HSE06+D3(BJ) run on S vacancy near the interface of amorphous HfO₂ on one-layer WS₂, distance 1.5 Å from interface 2 into the WS₂ monolayer, site bonded to 3 W atoms (remark: one site in one model; one charge is only metastable; this method missed its lab check) finished: vertical level above valence band of monolayer WS2 (charge -1 to -2) = 2.40 eV, ionic relaxation energy in charge state -2 after a vertical transition from charge state -1 = 0.23 eV, vertical level above valence band of monolayer WS2 (charge -2 to -1) = 1.93 eV, ionic relaxation energy in charge state -1 after a vertical transition from charge state -2 = 0.24 eV, 1D configuration coordinate offset ΔQ, charge states -1/-2 = 6.9 amu^½ Å